DFT results

compound; system; functional; remark; quadrupole coupling C_Q of ¹⁷O [MHz]; field-gradient asymmetry η
non-crystalline InGaZnO₄; "O atom (bonded to 1 In, 1 Ga and 1 Zn; 2.23 Å from the defect) at interstitial H (charge +1; as a hydroxyl; nearest metals Zn at 2.4 Å, Ga at 2.5 Å, In at 2.8 Å, In at 2.9 Å and Zn at 2.9 Å)"; r²SCAN; "such values missed their lab check; a learned potential made the glass; includes a lasting rearrangement of the glass"; 5.22; 0.66